Simulation summary

Calculations on TiTa2VO8 (P2/m) with DFT-PBE (remark: doubtful: the cell and its end members may not have kept one structure) yield an enthalpy of mixing ΔH_mix from the P2/m end members TiV₃O₈ and TiTa₃O₈ of -82.81 meV per atom.